Calculated properties

| formula | space group | system | functional | result |
|---|---|---|---|---|
| ordered Al2CSe0.5S0.5 | I-4 | substitutional Sb impurity at the Se site (Sb_Se) | r2SCAN, against HSE06's band edges | depth of the donor charge transition level from the CBM 1.47 eV; acceptor CTL w.r.t. VBM 1.35 eV; deepest defect energy level (above the VBM or below the CBM, whichever is closer) 0.93 eV; peak emission energy Eem of the defect 1.08 eV; classical carrier capture barrier ΔEb 1.06 eV |
| Ir3Si5 | P21/c | Cl interstitial (Cl_i) | r2SCAN, against HSE06's band edges | depth of the donor charge transition level from the CBM 0.44 eV; acceptor CTL w.r.t. VBM 1.06 eV; deepest defect energy level (above the VBM or below the CBM, whichever is closer) 0.44 eV |